When VCu$_3$Ru$_5$ (Imm2, orthorhombic) is calculated with GGA-PBEsol (remark: doubtful: the cell and its end members may not have kept one structure), the ΔH$_{mix}$ relative to VRu$_8$ (I4/mmm) and VCu$_8$ (I4/mmm) is 16.43 meV per atom.